DFT results

HSE06 on r²SCAN+rVV10 geometries gives (Mg, Hf)-codoped w-AlN with Mg on 16.7% and Hf on 16.7% of cation sites (uniform switching path through layered-hexagonal, (0001) film, ε_biax = +3%, one quasirandom Al32Mg8Hf8N48 cell) (remark: not checked against measurements) an energy barrier to polarisation reversal, ΔEb of 89.7 meV per formula unit.
HSE06 on r²SCAN+rVV10 geometries gives HfO2 (polar orthorhombic, No. 29) doped with Ca and Nb on 3.12% and 6.25% of the cation sites respectively (at zero stress, one Hf29Nb2CaO64 SQS realization, spatially uniform switching, roles of polar and spacer layers exchanged) (remark: not checked against measurements; may be too low, as this method's own top may lie elsewhere; another path to the same state is lower) an energy barrier to polarisation reversal, ΔEb of 36.9 meV per formula unit.
LDA gives gallium-doped wurtzite ZnO (4.17% of the cation sites) with 2.08% compensating cation vacancies (fully relaxed, one Zn45Ga2O48 SQS, uniform switching through the layered hexagonal (P6_3/mmc) structure) (remark: not checked against measurements) an energy barrier to polarisation reversal, ΔEb of 106.8 meV per formula unit and a ΔE between final and initial polarization states, E_final − E_initial, with dopants kept on their original sites of 0.4 meV per formula unit.
LDA predicts that wurtzite ZnO alloyed with Be at 8.33% of the cation sites ((0001)-oriented film at -3% biaxial strain, single Zn44Be4O48 special quasirandom structure, lowest unconstrained polarization-switching path found for 48 formula units) (remark: not checked against measurements) has an energy barrier to polarisation reversal, ΔEb of 76.3 meV per formula unit.
HSE06 on r²SCAN+rVV10 geometries predicts that (Mg, Zr)-codoped w-GaN with Mg on 16.7% and Zr on 16.7% of cation sites ((0001)-oriented film at +2% biaxial strain, single Ga32Mg8Zr8N48 special quasirandom structure, lowest unconstrained polarization-switching path found for 48 formula units) (remark: not checked against measurements) has an energy barrier to polarisation reversal, ΔEb of 73.4 meV per formula unit.
PBEsol predicts that HfO2 (polar orthorhombic, No. 29) doped with Ba and Nb on 6.25% and 12.5% of the cation sites respectively (unstressed, one Hf26Nb4Ba2O64 SQS, +P to −P along the lowest unconstrained path located, 32 f.u. switched) (remark: not checked against measurements; the saddle is unconfirmed) has an energy barrier to polarisation reversal, ΔEb of 17.0 meV per formula unit.
r2SCAN gives Hf0.5Zr0.5O2 (polar orthorhombic, No. 29) doped with Al and P on 3.12% and 3.12% of the cation sites respectively (unstressed, one Hf15Zr15AlPO64 SQS, +P to −P along the lowest unconstrained path located, 32 f.u. switched) (remark: not checked against measurements; the saddle is unconfirmed) an energy barrier to polarisation reversal, ΔEb of 9.0 meV per formula unit.
r2SCAN gives (Sr, Ti)-codoped w-AlN with Sr on 8.33% and Ti on 8.33% of cation sites (unstressed, one Al40Sr4Ti4N48 SQS, +P to −P along the lowest unconstrained path located, 48 f.u. switched) (remark: not checked against measurements) an energy barrier to polarisation reversal, ΔEb of 72.0 meV per formula unit.